Calculated properties

## Ag5Pb2O6 (P-31m), r2SCAN-relaxed structure
r2SCAN + Boltzmann transport with a constant mean free path results
remark: this method missed its lab check
ordinary Hall coefficient R0 at 295 K in a weak field parallel to a (negative for electron-like carriers): -7.11 ×10⁻¹⁰ m³/C
low-field ordinary Hall coeff. (295 K, B ∥ c, n-type negative): -12.7 ×10⁻¹⁰ m³/C
ordinary ⟨RH⟩ (295 K, B → 0, orientation average): -8.99 ×10⁻¹⁰ m³/C

## hydroxylated m-ZrO2(-111) surface (4.5 bridging OH/nm²), HfCl4 adsorbed on a full inhibitor layer of ethanol (bound by EtOH + OH* → C2H5O* + H2O; 4.5 per nm²), less one molecule per cell,, surface cell area 1.33 nm²
r2SCAN+rVV10 results
remark: not checked against measurements; includes a rearrangement of the surface
adsorption energy for molecular (undissociated) adsorption, negative if favourable: -2.96 eV

## Σ7 (321)[-111] symmetric tilt grain boundary in bcc W, pulled along its normal at 0 K with the lateral lattice held, 60-site bicrystal 5.5 Å across at its narrowest with boundaries 13 Å apart, 450 eV cutoff, strain counted from the clean bicrystal's length
DFT (r2SCAN) results
remark: not fully relaxed
largest void radius r_void to the nearest atomic center at ε = 12%: 2.7 Å
largest lateral slip between neighbouring atoms (at 12% strain): 1.4 Å

## P6_3mc GaN with a substitutional Te_N concentration of 6.1×10²⁰ cm⁻³ (1.39% of N sites), neutral dopants in a periodic supercell, undoped r2SCAN lattice parameters, without SOC
TASK on r2SCAN geometries results
remark: not checked against measurements
rms electron–impurity matrix element times supercell volume at momentum transfer 0.40 Å⁻¹, 0.65 eV from the band edge: 130 eV Å³

## isolated Cu adatom on Mo(110) with 25% Sb in the top layer
DFT-PBEsol results
remark: the same calculation in r2SCAN+rVV10 missed its lab check on metal adatoms; the added element's arrangement is assumed
energy of adsorption from the free atom (negative for stable adsorption): -3.284 eV

## gaseous CrOBr, name: bromooxochromium
ωB97M-V//ωB97X-D3(BJ) results
anion energy change on optimisation from the neutral molecule's geometry: -0.23 eV

## GaN (wurtzite), La content 33.3% of cation sites, (0001) film, equibiaxial strain +1%, one SQS realization, cell contents Ga32La16N48
DFT-PBEsol results
remark: the same calculation in r2SCAN+rVV10 missed its lab check
ion-clamped dielectric constant perpendicular to c: 7.62
ε∞,∥: 7.54

## Br/Ge(100), coverage 1.6 Br nm⁻², adsorbed on the clean p(2×2) buckled-dimer reconstruction, 1.28 nm² supercell
r2SCAN+rVV10 results
remark: from a provisional projection
⟨ICOHP⟩ of intact Ge–Ge back bonds, before modification, surface Ge sites taking up 1 added Br: -4.86 eV
bond-averaged ICOHP for intact back bonds from surface Ge with 1 added Br to neighboring Ge, after modification: -4.89 eV

## a-HfO2 slab with 6.7 surface OH per nm², reaction O-[C5H13O2Si]* + Ru(EtCp)2 → O-Ru(EtCp)* + [C5H13O2Si]EtCp* (Ru(EtCp)2 = bis(ethylcyclopentadienyl)ruthenium) at a full inhibitor layer of trimethoxy(propyl)silane (bound by Si(nPr)(OMe)3 + H* → SiC5H13O2* + CH4O; 2.5 per nm²), less one molecule per cell,, in-plane cell area 1.19 nm², pressure of the gas 10 Pa
transition-state theory on optB88-vdW//r2SCAN+rVV10 results
remark: not checked against measurements; from a constrained structure, not a true saddle; one patch of a glass that a learned potential made; with estimated vibrations
log k (base 10, k in s⁻¹) for the surface reaction from the adsorbed state at 250 °C: -41.1

## β-Si3N4, Ti_Si–H_i, charge +1, C1 symmetry, local vibrational mode: the 2nd highest of 4, a bend or wag of H across its bond to N
HSE06 at r2SCAN's lattice results
vibrational frequency in the harmonic approximation: 1383 cm-1

## transition state in the aqueous oxidation of the Ge-H bond of GeH(GeH3)2-H (a cluster model of germanium) by H2O2, 1 further explicit water, etchant at 1 mol/L, one-step oxidation; at this point: Ge-O forms, H-O forms, Ge-H breaks and O-O breaks
B3LYP-D4/C-PCM results
Ge–H distance to the leaving group: 1.684 Å
imaginary frequency magnitude: 857 cm-1
length of the partially formed Ge-O bond: 2.947 Å
angle between the forming bond and the leaving-group bond: 8 degrees

## Al(N(CH3)2)Cl* decomposition to AlCl* and N(CH3)2* on the Al termination of RuAl(100)
rev-vdW-DF2 results
remark: this method puts whole depositions too far uphill
reaction energy E_rxn, non-interacting separate adsorbates: 0.72 eV

## a-InGaZnO4, O atom (bonded to 1 Ga and 3 Zn; 3.43 Å from the defect) at an O vacancy (charge +2; the missing O was bonded to 1 Ga and 2 Zn; nearest metals Zn at 2.2 Å, Ga at 2.5 Å, Zn at 2.8 Å, Ga at 3.1 Å and Ga at 3.5 Å)
LAK on r2SCAN geometries results
remark: such values missed their lab check; a learned potential made the glass
electric quadrupole coupling constant C_Q of the O-17 nucleus: -2.14 MHz

## 4H-SiC (P63mc), vacancy on C's site, 4H polytype, quasi-cubic (k) C site, charge +2
DFT-PBEsol results
remark: from a small supercell, whose images affect the defect strongly; a lower structure may have been missed; this charge state may not be the stable one
distance from the vacancy site to its 3 nearest Si neighbors: 1.99 Å
separation between the vacancy and its 4th closest Si atom: 2.06 Å

## the reaction Sc(CH3NCH2)* → Sc* + CH3NCH2* on Al/Sc-terminated Al3Sc(111)
optB88-vdW//rev-vdW-DF2 results
remark: the same calculation in rev-vdW-DF2 missed its lab check; the saddle is mainly another motion than the bond's breaking
forward activation barrier from the adsorbed reactant: 0.96 eV

## HfZrO4 (Pc), Al_Hf–N_O, ordered alloy, ground-state structure in each charge state
hybrid DFT (HSE06) results
remark: the pair may not be bound; the supercell may bias an open shell's anisotropy; its two charges lie on unlike sites or axes; not checked against measurements
thermodynamic transition level ε(+1/-2) relative to the valence band maximum at a hydrostatic volumetric strain of -1.5%: 2.446 eV
thermodynamic transition level ε(+1/-2) relative to the valence band maximum at a hydrostatic volumetric strain of +1.5%: 2.466 eV
CTL (+1/-2) referenced to the valence band edge, -2% in-plane biaxial strain on (001): 2.415 eV
(+1/-2) charge transition level above the VBM at -1% strain under uniaxial stress along [100]: 2.437 eV
(+1/-2) charge transition level above the VBM at +1% strain under uniaxial stress along [100]: 2.468 eV

## dual cation-doped m-ZrO2 (P21/c) with La on 3.12% and Y on 3.12% of cation sites and charge-compensating vacancies on 1.56% of O sites, stress-free, Zr30LaYO63 SQS supercell, one configuration
DFT-PBEsol results
remark: not checked against measurements
relative energy (polar Pca2_1 phase = 0): -34.4 meV per formula unit

## reaction SiBr* + H* → HBr* + Si* on Si-terminated C54-TiSi2(111)
harmonic transition-state theory on RPBE//rev-vdW-DF2 results
remark: only an estimate, as no saddle converged
log10 of the forward rate constant in site⁻¹ s⁻¹ at 200 °C and unit coverages: -1.8
log10 of the forward rate constant in site⁻¹ s⁻¹ at 300 °C and unit coverages: 0.9
log10 of the forward rate constant in site⁻¹ s⁻¹ at 400 °C and unit coverages: 2.8

## F on O's site in amorphous Ga-Zn oxide (Ga:Zn = 1:5), at an O site originally bonded to Ga at 1.82 Å, Zn at 1.96 Å, Zn at 2.02 Å, Zn at 2.38 Å
HISS results
remark: a learned potential made the glass; not checked against measurements; one site in one model
charge-state transition level (+1/-1) under the CBM: 0.01 eV

## the aqueous conversion of [CrCl2(OH)3(H2O)]²⁻ (octahedral, quartet) to [CrCl2(OH)3]²⁻ (square pyramidal, quartet), balanced by liquid water
ωB97M-V/SMD//B3LYP-D4 with no outer waters results
remark: not checked against measurements
standard Gibbs energy change (ΔG°, 25 °C): 14.7 kJ mol⁻¹

## diamond cubic Si (Fd-3m), F on Si's site, charge +1, F relaxed off the site, no free-carrier scattering, 1e20 defects/cm³, 300 K, relaxation-time approximation
HSE06 (partly with r2SCAN force constants) + T-matrix and Boltzmann transport results
remark: the same calculation in r2SCAN missed its lab check on dopants that give free carriers; from a small supercell, whose images affect the defect strongly; rough, as an atom is too loosely held to be harmonic; rough, as it relaxed to another structure than r2SCAN's; that move may be an artifact of one k-point; rough, as its distortion may be an artifact of one k-point
cut-off frequency below which phonon modes account for 50% of the lattice heat conduction: 4.5 THz
mean free path below which phonons carry 50% of the heat: 23 nm

## CH3CHCH(ads) → CH2CHCH(ads) + H(ads) on Si-terminated tetragonal WSi2(112)
r2SCAN+rVV10//rev-vdW-DF2 results
remark: the same calculation in rev-vdW-DF2 missed its lab check
forward activation barrier from the adsorbed reactant: 0.66 eV

## amorphous oxide of In and Ga in the atomic ratio 3:1, O atom (bonded to 2 In and 1 Ga; 2.33 Å from the defect) at an O vacancy (charge +2; the missing O was bonded to 3 In and 1 Ga; nearest metals In at 2.2 Å, Ga at 2.3 Å, In at 2.3 Å, In at 2.8 Å and Ga at 3.1 Å)
HSE06 on r2SCAN geometries results
remark: such values missed their lab check; a learned potential made the glass
electric quadrupole coupling constant C_Q of the O-17 nucleus: 5.59 MHz

## clean Cu(111) surface, reaction RuO4 → RuO3* + O* at a full inhibitor layer of benzotriazole (bound by benzotriazole → C6H4N3* + ½ H2; 4.7 per nm²), less one molecule per cell,, surface cell area 1.48 nm²
r2SCAN+rVV10 results
remark: not checked against measurements; from a constrained structure, not a true saddle; its electronic state is in doubt; the inhibitors move aside, over an unknown barrier; the top may be a constrained point on the way into the layer
apparent activation energy relative to the separated reactants: -0.54 eV
ETS(inhibited) − ETS(uninhibited), each at its best site: 2.26 eV